First-principles data

a-InGaZnO4 with 6.9 surface OH sites per nm², band of the bend of OH bonded to Ga and In (the highest in wavenumber of 3 such; one mode per cell), A_cell = 1.2 nm² by rev-vdW-DF2 (remark: not checked against measurements; one small patch, and a learned potential made the glass) => integrated IR absorption intensity per cell, polarised along the surface normal 4.6 km/mol
methyl-functionalized amorphous SiO2 (model of SiOCH) with 2.8 Si-CH3/nm² and 1.4 OH/nm², reaction O-H* + Ru(acac)2(CO)2 → O-Ru(acac)(CO)2* + Hacac (Ru(acac)2(CO)2 = bis(acetylacetonato)dicarbonylruthenium) at a full inhibitor layer of (dimethylamino)trimethylsilane (bound by SiMe3(NMe2) + H* → SiC3H9* + C2H7N; 0.7 per nm²), 1.45 nm² slab cell, gas phase at 10 Pa by transition-state theory on rev-vdW-DF2//r2SCAN+rVV10 (remark: not checked against measurements; one patch of a glass that a learned potential made; the slab may have a lower form; with estimated vibrations) => EA (Arrhenius) for volatile product desorption at 250 °C 1.03 eV, log10 k in s⁻¹ for the product desorption step at 250 °C 8.9